Simulation summary

formula  symmetry  system  method  remark  result
GeSb2Se2Te2  R-3m  -2% biaxial strain in the (10-10) plane  GGA-PBEsol  -  mean density of states in a window of roughly ±0.2 eV centred on EF 0.177 states/eV per atom; strain-induced change in total energy 6.316 meV atom⁻¹; half-trace of the in-plane stress tensor (compression negative) -1.696 GPa
orthorhombic ordered Sn0.5Ge0.2Si0.3  Imm2, orthorhombic  under biaxial strain of -0.8% in the (100) plane  SCAN  -  mean density of states in a window of roughly ±0.2 eV centred on EF 0.091 states/eV per atom
In3NPAs  P3m1  -  HSE  -  mean density of states in a window of roughly ±0.2 eV centred on EF 0.078 states/eV per atom
orthorhombic MgPd5  Cmmm, orthorhombic  under biaxial strain of +1.2% in the (001) plane  r²SCAN  -  mean density of states in a window of roughly ±0.2 eV centred on EF 0.977 states/eV per atom; strain-induced change in total energy 1.994 meV atom⁻¹; half-trace of the in-plane stress tensor (compression negative) 1.482 GPa
tetragonal Mg2Y2ZnAu3  I4mm, tetragonal  -  HSE  -  mean density of states in a window of roughly ±0.2 eV centred on EF 0.391 states/eV per atom; GH 35.83 GPa; Young's modulus E in the Hill approximation 92.21 GPa; C11 126.3 GPa; C12 25.54 GPa; C13 58.08 GPa
tetragonal HfZnIn2  P4/mmm, tetragonal  -  HSE  -  mean density of states in a window of roughly ±0.2 eV centred on EF 0.269 states/eV per atom; GH 52.46 GPa; Young's modulus E in the Hill approximation 132.4 GPa; C11 160.8 GPa; C12 53.73 GPa; C13 59.13 GPa
hexagonal TaRuCo  P6_3/mmc, hexagonal  at 3 GPa  DFT-LDA  -  mean density of states in a window of roughly ±0.2 eV centred on EF 0.654 states/eV per atom
tetragonal dimanganese phosphide  I4/mcm, tetragonal  -  optB86b-vdW  -  mean density of states in a window of roughly ±0.2 eV centred on EF 1.204 states/eV per atom
monoclinic Mo2Al3  C2/m, monoclinic  -  DFT-LDA  -  mean density of states in a window of roughly ±0.2 eV centred on EF 0.668 states/eV per atom
tetragonal VPt  P4/mmm, tetragonal  under biaxial strain of +3% in the (100) plane  vdW-DF2  -  mean density of states in a window of roughly ±0.2 eV centred on EF 1.016 states/eV per atom; avg. Fermi velocity vF 3.538 10⁵ m/s; strain-induced change in total energy 34.58 meV atom⁻¹; half-trace of the in-plane stress tensor (compression negative) 11.28 GPa
Ti3CN2  Immm  -  HSE12s  -  mean density of states in a window of roughly ±0.2 eV centred on EF 0.284 states/eV per atom
cubic W3Ag  Pm-3m, cubic  -  SCAN  -  mean density of states in a window of roughly ±0.2 eV centred on EF 0.484 states/eV per atom; avg. Fermi velocity vF 7.091 10⁵ m/s
trigonal AgCuCl6  P312, trigonal  -  r²SCAN  -  mean density of states in a window of roughly ±0.2 eV centred on EF 0.880 states/eV per atom
orthorhombic TaPt  Pmma, orthorhombic  -  r2SCAN+SOC  -  mean density of states in a window of roughly ±0.2 eV centred on EF 0.760 states/eV per atom; avg. Fermi velocity vF 3.893 10⁵ m/s
tetragonal LaPdMnGe2  I-4m2, tetragonal  at 20 GPa  r²SCAN  -  mean density of states in a window of roughly ±0.2 eV centred on EF 0.316 states/eV per atom; spin polarization around the Fermi energy 10.55 %; highest spin moment of any atom 3.701 μ_B
cubic HgSn  Pm-3m, cubic  -  GGA-PBEsol  -  mean density of states in a window of roughly ±0.2 eV centred on EF 0.432 states/eV per atom; avg. Fermi velocity vF 13.05 10⁵ m/s; C11 56.50 GPa; C12 58.02 GPa; C44 3.19 GPa
IrPt4Al5  P4/m  -  PBEsol+SOC  doubtful  mean density of states in a window of roughly ±0.2 eV centred on EF 0.322 states/eV per atom
rhombohedral Ga4AsBi3  R3m, rhombohedral  -  HSE  -  mean density of states in a window of roughly ±0.2 eV centred on EF 0.044 states/eV per atom
2H-vanadium disulfide  -  -  r2SCAN+D3(BJ)+SOC  -  mean density of states in a window of roughly ±0.2 eV centred on EF 0.170 states/eV per atom; highest spin moment of any atom 0.994 μ_B; maximum absolute site-resolved orbital moment m_orb 0.007 μ_B
orthorhombic Ti4N3O  Cmmm, orthorhombic  lattice parameters set to Zr4N3O values  r2SCAN+SOC  -  mean density of states in a window of roughly ±0.2 eV centred on EF 0.476 states/eV per atom
cubic SnCuGe  F-43m, cubic  -  GGA-PBEsol  doubtful  mean density of states in a window of roughly ±0.2 eV centred on EF 0.491 states/eV per atom; avg. Fermi velocity vF 9.931 10⁵ m/s
hexagonal Ta2TiB6  P6/mmm, hexagonal  -  WC  -  mean density of states in a window of roughly ±0.2 eV centred on EF 0.249 states/eV per atom
YLuInO2  I4mm  -  optPBE-vdW  -  mean density of states in a window of roughly ±0.2 eV centred on EF 0.534 states/eV per atom
anti-ThCr2Si2-type Gd2BiO2  -  under biaxial strain of +2% in the (001) plane  r²SCAN  -  mean density of states in a window of roughly ±0.2 eV centred on EF 0.133 states/eV per atom; spin polarization around the Fermi energy -2.94 %; highest spin moment of any atom 6.920 μ_B; strain-induced change in total energy 8.933 meV atom⁻¹; half-trace of the in-plane stress tensor (compression negative) 3.325 GPa